In2Se5S [P1], ε = +2% along [001], all other strain components zero | r²SCAN+D3(BJ) | calculated energy band gap 0.9 eV
ZnSnF6 [R-3] | TASK | calculated energy band gap 6.0 eV
SrCuIn3 [I4mm] | hybrid DFT (HSE06) | calculated energy band gap 0.0 eV
LiZnSeCl [R3m] | DD-PBE0 | calculated energy band gap 3.7 eV
RhAs [P6_3/mmc], fixed RhSb cell | DFT (PBEsol) | calculated energy band gap 0.0 eV; vs experiment: unstrained RhAs (B31, Pnma): band gap 0 eV (a metal, no gap)
TiZn [P4/nmm] | HISS | calculated energy band gap 0.0 eV
Mo5Pt [Cmmm], fixed V5Pt cell | hybrid DFT (HSE06) | calculated energy band gap 0.0 eV
ZrPt2S2Te4 [P3m1] | hybrid DFT (HSE06) | calculated energy band gap 0.0 eV
Zr5SiN8 [R-3m] | hybrid DFT (HSE06) | calculated energy band gap 1.8 eV
ScAl3O6 [P-6m2] | DFT (LDA) | calculated energy band gap 2.6 eV
Zn2SiGeSe6 [R3], -0.75% axial strain in the [0001] direction | DD-r²SCANH | calculated energy band gap 1.1 eV
h-BN [P6_3/mmc], input structure in space group P63/mmc | DD-r²SCANH | calculated energy band gap 6.5 eV; vs experiment: band gap 6.4 eV (hexagonal, approximate)
TiWGe [P4/nmm] | DFT (r2SCAN) | calculated energy band gap 0.0 eV
NdHI2 [P6_3/mmc] | HSE06+D3(BJ) (remark: doubtful: the cells may be in different spin or electronic states, so their differences needn't come from the stated change) | calculated energy band gap 2.9 eV
MgPbF6 [R-3] | DD-RSH-CAM | calculated energy band gap 9.3 eV
CaCu2Al [P63/mmc], on the lattice of BaCu2Al | hybrid DFT (HSE06) | calculated energy band gap 0.0 eV